NiCu [No. 12], (110) face, film thickness 7.1 Å
functional: MEAM (force field)
specific surface energy: 1.76 J/m^2